- WMoAl10 in P312, No. 149: r²SCAN near-Fermi-level density of states (DOS, window half-width ≈ 0.4 eV) 0.177 states/eV per atom
- HfFe6Si6 in P6/mmm, No. 191: GGA-PBEsol (remark: not the ground state) near-Fermi-level density of states (DOS, window half-width ≈ 0.4 eV) 0.863 states/eV per atom, spin polarisation in the vicinity of the Fermi level -42.75 %, maximum site-projected spin moment 1.227 μ_B
- CuRu2P2I2 in F-43m, No. 216, uniaxial strain ∥ [111]: +1%: rSCAN near-Fermi-level density of states (DOS, window half-width ≈ 0.4 eV) 0.406 states/eV per atom
- Ge2BiIn3Se8 in C222, No. 21: RPBE near-Fermi-level density of states (DOS, window half-width ≈ 0.4 eV) 0.259 states/eV per atom
- TiHf2NbSi8 in Pmm2, No. 25: GGA-PBE near-Fermi-level density of states (DOS, window half-width ≈ 0.4 eV) 0.350 states/eV per atom
- TaW2MoS8 in P-6m2, -0.5% biaxial strain in the (0001) plane: r2SCAN+rVV10 near-Fermi-level density of states (DOS, window half-width ≈ 0.4 eV) 0.167 states/eV per atom
- W3ReS4Se4 in P3m1, No. 156, P = 4 GPa: GGA-PBEsol near-Fermi-level density of states (DOS, window half-width ≈ 0.4 eV) 0.224 states/eV per atom
- WS2 in P21/c, No. 14, uniaxial strain ∥ [001]: -3%: AM05 near-Fermi-level density of states (DOS, window half-width ≈ 0.4 eV) 0.235 states/eV per atom, strain energy 9.243 meV atom⁻¹, σ (uniaxial, tension positive) -6.416 GPa